DFT results

With PBEsol, we obtain for the band of the O-H stretch of OH bonded to Hf (the 2nd highest in wavenumber of 3 such; one mode per cell) at the reacting site before the step Hf-O-H* + AlMe3 → Hf-O-AlMe2* + CH4 (earlier: HfCl4 binds at O-H and loses Cl as HCl, then H2O replaces the grafted group's Cl with OH, releasing HCl (three times)) on hydroxylated α-cristobalite SiO2(101) (single silanols, 4.9 OH/nm²) (lateral cell size 1.6 nm²) (remark: not checked against measurements) an infrared intensity (per cell, field normal to the surface) of 0.8 km/mol.